First-principles data

HfZrGeTiO8 (I-4); hybrid DFT (HSE06) (remark: doubtful: it includes the strain energy of another functional's geometry); energy of mixing from HfZr2TiO8 and HfGe2TiO8 in the I-4 structure 41.88 meV/atom